Calculated properties

4H-SiC (space group P63mc), B migration by the vacancy mechanism, path: the lowest for long-range travel within one plane, on Si's site, paired with a vacancy of Si, charge -2 by hybrid DFT (HSE06) (remark: a rival form or path lies close; the pair may not be bound; the supercell may bias an open shell's anisotropy; not checked against measurements) → lowest principal value of the elastic dipole difference, saddle point minus orientation-averaged ground state (positive = expansive) -11.9 eV, intermediate principal value of the saddle-point elastic dipole tensor relative to the orientation-averaged ground state (positive = expansive) -0.6 eV, max. principal value of the migration dipole tensor, transition state minus orientational average of the ground state (> 0 for expansion) 10.7 eV
Cu cluster of 4 atoms on the hydroxylated α-Al2O3(0001) surface, with 15.3 bridging OH per nm², most stable cluster geometry obtained, surface reaction not included by DFT (PBEsol) (remark: the same calculation in r2SCAN+rVV10 missed its lab check) → energy gain per atom on clustering of isolated adatoms (positive if clustering is favorable) 1.31 eV, energy to remove one atom from the cluster as an isolated adatom 2.13 eV, E_f/atom, referenced to the bulk metal 1.83 eV, average energy per atom needed to remove all atoms of the cluster from the surface to vacuum as free atoms 2.24 eV, fragmentation energy into adsorbed clusters of 2 and 2 atoms 1.22 eV
indium gallium zinc oxide (InGaZnO4) (space group P2/m), N(O), cation-ordered structure, O site coordinated by 2 Ga + 2 Zn (mean distance 1.99 Å), total magnetic moment 2 μB for q = +3 and 1 μB for q = +2 by HISS (remark: one charge is never the lowest (negative U); the spin is unsure; an unsure charge correction) → mass-weighted lattice relaxation ΔQ between the +3 and +2 charge states 5.05 amu^½ Å, maximum atomic displacement between charge states +3 and +2 0.37 Å
short-circuited Mo(110)/Hf0.5Zr0.5O2(001)/Mo(110) capacitor with a polar Pca2_1 film, 8 cation planes thick, ordered alloy, bcc Mo strained to fit the film, abrupt single-domain model, polarization counted from cubic fluorite, with Ta in place of all the outermost cations and 1/2 O added for each outermost cation at its top interface, polarized away from the top interface, at the interface that the polarization points away from by r²SCAN+rVV10 (remark: not checked against measurements; the film reconstructed here) → d_int (last cation plane of the film to first plane of the electrode) 2.76 Å, interface-plane rumpling on the electrode side 0.36 Å, Bader charge summed over the near half of the electrode, per interface area 4.69 e/nm², mean Bader charge on the outermost oxygen atoms of the film -1.20 e, largest outward offset of the film's O from its terminal cation layer 1.40 Å